{"compound": "SiTe2", "space_group": "P21/c", "method": "r²SCAN+rVV10", "mdh* [m_0]": 0.50, "Nv at 300 K [per cm³]": 8.9e+18, "energy separation between the two highest valence bands [eV]": 0.17}
{"compound": "CaSbS2I", "space_group": "C2/m", "method": "r²SCAN+rVV10", "mdh* [m_0]": 1.9, "Nv at 300 K [per cm³]": 6.7e+19, "energy separation between the two highest valence bands [eV]": 0.01}
{"compound": "Re2O13S2", "space_group": "Pbcm", "method": "r²SCAN+rVV10", "mdh* [m_0]": 17, "Nv at 300 K [per cm³]": 1.8e+21, "energy separation between the two highest valence bands [eV]": 0.00}
{"compound": "NaH2AsO4·H2O", "space_group": "P21/m", "method": "r²SCAN+rVV10", "mdh* [m_0]": 13, "Nv at 300 K [per cm³]": 1.2e+21, "energy separation between the two highest valence bands [eV]": 0.00}
{"compound": "C7H6CuN5", "space_group": "P21", "method": "r²SCAN+rVV10", "mdh* [m_0]": 19, "Nv at 300 K [per cm³]": 2.1e+21, "energy separation between the two highest valence bands [eV]": 0.00}
{"compound": "C8H4KNO2", "space_group": "P21/c", "method": "r²SCAN+rVV10", "mdh* [m_0]": 7.0, "Nv at 300 K [per cm³]": 4.6e+20, "energy separation between the two highest valence bands [eV]": 0.00}
{"compound": "PaPdLiS3", "space_group": "Cmcm", "method": "r²SCAN+rVV10", "mdh* [m_0]": 2.9, "Nv at 300 K [per cm³]": 1.3e+20, "energy separation between the two highest valence bands [eV]": 0.05}
{"compound": "NbS2ICl", "space_group": "P-1", "method": "r²SCAN+rVV10", "mdh* [m_0]": 5.7, "Nv at 300 K [per cm³]": 3.4e+20, "energy separation between the two highest valence bands [eV]": 0.54}
{"compound": "CuTe2Cl", "space_group": "P21/c", "method": "r²SCAN+rVV10", "mdh* [m_0]": 4.2, "Nv at 300 K [per cm³]": 2.2e+20, "energy separation between the two highest valence bands [eV]": 0.00}
{"compound": "KH2SCl", "space_group": "Pmma", "method": "r²SCAN+rVV10", "mdh* [m_0]": 5.1, "Nv at 300 K [per cm³]": 2.9e+20, "energy separation between the two highest valence bands [eV]": 0.33}
{"compound": "CoSb2O3I2", "space_group": "P-1", "method": "r²SCAN+U+rVV10", "mdh* [m_0]": 2.1, "Nv at 300 K [per cm³]": 7.4e+19, "energy separation to the next valence band of the same spin [eV]": 0.04}
{"compound": "LiAt·H2O", "space_group": "Pmma", "method": "r²SCAN+rVV10", "mdh* [m_0]": 1.9, "Nv at 300 K [per cm³]": 6.7e+19, "energy separation between the two highest valence bands [eV]": 0.00}
{"compound": "Bi2SrO4", "space_group": "C2/m", "method": "r²SCAN+rVV10", "mdh* [m_0]": 4.6, "Nv at 300 K [per cm³]": 2.5e+20, "energy separation between the two highest valence bands [eV]": 0.16}
{"compound": "RaN2H14B2", "space_group": "Pnc2", "method": "r²SCAN+rVV10", "mdh* [m_0]": 9.5, "Nv at 300 K [per cm³]": 7.4e+20, "energy separation between the two highest valence bands [eV]": 0.00}
{"compound": "C4H10CuN2O4", "space_group": "C2/m", "method": "r²SCAN+rVV10", "mdh* [m_0]": 10, "Nv at 300 K [per cm³]": 8.3e+20, "energy separation to the next valence band of the same spin [eV]": 0.00}
{"compound": "Ti2MnS6", "space_group": "C2/m", "method": "r²SCAN+rVV10", "mdh* [m_0]": 0.65, "Nv at 300 K [per cm³]": 1.3e+19, "energy separation to the next valence band of the same spin [eV]": 0.00}